Computed values

r2SCAN meta-GGA run on BaCa₂O₃ (space group Pmma) finished: net spin moment = 0.0 μ_B/atom
r2SCAN+U run on Cu₂Au₂O₅ (space group I4₁/a) finished: formation energy from the elements = -0.5 eV atom⁻¹
r2SCAN meta-GGA run on Sr₃Y₂P₄ (space group Pnnm) finished: formation energy from the elements = -1.4 eV atom⁻¹
r2SCAN+U run on Zn₄MnO₅ (space group R3m) finished: shear elastic modulus = 37 GPa, elastic modulus (E) = 102 GPa
r2SCANh run on LiBa2InO4 (space group I-4) finished: mean atomic volume = 17 Å³ per atom
r2SCAN+rVV10 run on GaCrGeS5 (space group Pmn21) finished: formation energy from the elements = -0.7 eV atom⁻¹
r2SCAN+rVV10 run on HgZn₄Se₅ (120) surface (space group I-4) finished: ionization energy = 5.9 eV
r2SCAN meta-GGA run on CdZn₄O₅ (space group Pmn2₁) finished: net spin moment = 0.0 μ_B/atom
r2SCAN+U run on BaNi₂HfO₆ (space group Pmma) finished: density ρ = 7.24 g cm⁻³, energy relative to competing phases = 88 meV/atom, total DOS at the Fermi energy = 0.19 per eV per atom
r2SCAN meta-GGA run on Li₄Ba₄ScB₃₀ (space group P4/m) finished: compression modulus = 150 GPa
the RPA on the bulk modulus (on r2SCAN's orbitals) run on YMgIr2CuZn (space group Cm) finished: bulk modulus K calculated within the RPA = 146 GPa
r2SCAN+rVV10 run on MgHfPt2Sb2 (space group I-42d) finished: mean atomic volume = 21 Å³ per atom
r2SCAN+rVV10 run on Sc₃TiMnP₅ (space group P6₃/mmc) (remark: the magnetic order is undecided) finished: net spin moment = 0.0 μ_B/atom
r2SCAN meta-GGA run on CrIr₂Ag (space group P4/mmm) finished: net spin moment = 0.1 μ_B/atom
HSE06 hybrid DFT run on Zn₂SiSe₄ (space group I-4) finished: computed minimum direct band gap = 2.77 eV, density ρ = 4.78 g cm⁻³
r2SCAN meta-GGA run on UTi (11-20) surface (space group P6/mmm) finished: work function φ = 3.8 eV
r2SCAN meta-GGA run on Gd₃Y₁₃O₂₃ (space group P1) finished: shear elastic modulus = 62 GPa, elastic modulus (E) = 161 GPa
r2SCAN meta-GGA run on VPd₆Tl (space group Fm-3m) finished: maximum on-site magnetic moment = 2.03 μB, μ_0M_s = 0.17 T, absolute value of the spin polarization at E_F = 34 %, energy of the lowest non-ferromagnetic order relative to the ferromagnetic state = 10 meV per magnetic atom
r2SCAN meta-GGA run on Mg₂InC (space group Cm) finished: density ρ = 3.77 g cm⁻³, energy relative to competing phases = 48 meV/atom, cohesive energy (E_coh) = 3.41 eV atom⁻¹, total DOS at the Fermi energy = 0.28 per eV per atom
r2SCAN meta-GGA run on V₃In₂Sn₅ (space group Fmm2) finished: formation energy from the elements = 0.1 eV atom⁻¹
r2SCAN meta-GGA run on SrCaNi₂O₄ (space group I4/mmm) (remark: the magnetic order is undecided) finished: maximum on-site magnetic moment = 0.70 μB, μ_0M_s = 0.18 T, absolute value of the spin polarization at E_F = 12 %, energy of the lowest non-ferromagnetic order relative to the ferromagnetic state = 1 meV per magnetic atom
r2SCAN meta-GGA run on Y2In3N5 (space group P3m1) finished: density ρ = 6.45 g cm⁻³, energy relative to competing phases = 28 meV/atom, cohesive energy (E_coh) = 4.75 eV atom⁻¹, total DOS at the Fermi energy = 0.09 per eV per atom
r2SCAN+U run on CaNiIn₂O₅ (space group Cmcm) finished: maximum on-site magnetic moment = 1.69 μB, μ_0M_s = 0.00 T, energy of the lowest non-ferromagnetic order relative to the ferromagnetic state = -1 meV per magnetic atom
r2SCAN meta-GGA run on V₃W₂B₄C₃ (10-11) surface (space group P-6m2) finished: specific surface energy = 3.0 J m-2
r2SCAN+rVV10 run on RuSi₂O₇ (space group P2) finished: formation energy from the elements = -2.1 eV atom⁻¹
r2SCAN meta-GGA run on Cu₂AuGe (space group P6₃/mmc) finished: density ρ = 10.91 g cm⁻³, energy relative to competing phases = 187 meV/atom, cohesive energy (E_coh) = 3.62 eV atom⁻¹, total DOS at the Fermi energy = 0.23 per eV per atom
r2SCAN meta-GGA run on TcAs4 (space group P-1), (100) surface (remark: may be polar) finished: specific surface energy = 0.9 J m-2
r2SCAN meta-GGA run on Nb₂VS₄ (space group Pmma) finished: shear elastic modulus = 78 GPa, elastic modulus (E) = 188 GPa
r2SCAN meta-GGA run on CaMn₂N₃ (space group P2/c) finished: formation energy from the elements = -0.5 eV atom⁻¹
r2SCAN+rVV10 run on CoNb₄SiTe₄ (space group Ibam) finished: shear elastic modulus = 27 GPa, elastic modulus (E) = 67 GPa
r2SCAN meta-GGA run on Mn₂Cu₃Ga (space group R-3m) finished: shear elastic modulus = 84 GPa, elastic modulus (E) = 206 GPa
r2SCAN+rVV10 run on Pd₅Te₄ (space group P2) finished: formation energy from the elements = -0.3 eV atom⁻¹